Calculated properties

- amorphous SiO2 surface bearing 4.1 OH groups per nm², reaction O-H* + RuO4 → O-RuO3(OH)* at a full inhibitor layer of methanesulfonic acid (bound by MeSO3H + OH* → CH3SO3* + H2O; 3.4 per nm²), less one molecule per cell,, 1.45 nm² slab cell, gas phase at 10 Pa: transition-state theory on ωB97M-V//r2SCAN+rVV10 (remark: not checked against measurements; one patch of a glass that a learned potential made; the slab has a lower form; with estimated vibrations) log10 of the forward rate constant from the adsorbed state (s⁻¹) at 250 °C -3.4